According to r2SCAN ΔSCF on r2SCAN+rVV10 geometries, an N atom (bonded to 2 H and C, and to Ti of the surface) of intact adsorbed MeNH2 on bare C54-TiSi2(001) (coverage 0.64 per nm²) (remark: its lab check passed, but had no case like this; the thin slab distorts; the surface is metastable, as it has a lower form) has a core-level N 1s binding energy (from the Fermi level, calibrated to one measured line) of 400.66 eV. At the rev-vdW-DF2 level, gaseous MgC17H33NO3 in the saturated vapor over solid Mg2(thd)2(dmamp)2 (molecular solid crystallizing in P-1, primitive cell containing 1 formula unit) (remark: this method missed its lab check on differences between like compounds; melting and decomposition are ignored; this method overstates metal-organics' vapor pressures, on average over tenfold; a very soft mode may overstate the entropy and pressure; this functional's sublimation energies depend on the pseudopotentials) shows a mole fraction (at the temperature where the vapor pressure is 1 Torr) of 1.3e-06.